HISS run on O dangling bond (backed by three Hf) with F in place of the O near the interface of amorphous HfO2 on monolayer MoS2, 1.5 Å into the a-HfO₂ from interface 2 (remark: one site in one model; not checked against measurements) finished: passivation reaction energy (negative if exothermic) exchanging atoms with F2 molecules and O2 molecules (Fermi level at mid-gap of monolayer MoS2) = -3.16 eV